With PBEsol, we obtain for phosphorus at the selenium position in GaZn₂AgSe₄ (I4̄2m, tetragonal) (1-in-16 replacement) an energy of substitution of 1.45 eV.
With r2SCAN+D3(BJ)-ATM+SOC, we obtain for tin at the indium position (site 2 of 2) in Ga₆In₂AsSb₇ (P1, triclinic) (1-in-6 replacement) (remark: doubtful: it includes the strain energy of another functional's geometry) an energy of substitution of 0.85 eV.
With HSE06, we obtain for platinum at the ruthenium position in Al₅Ru (I4/mcm, tetragonal) (1-in-8 replacement) (remark: doubtful: it includes the strain energy of another functional's geometry) an energy of substitution of -1.05 eV.
Calculations on ruthenium at the iron position in FeMnSi₂ (P4/mmm, tetragonal) (1-in-8 replacement) with optPBE-vdW (remark: doubtful: it includes the strain energy of another functional's geometry) yield an energy of substitution of -0.02 eV.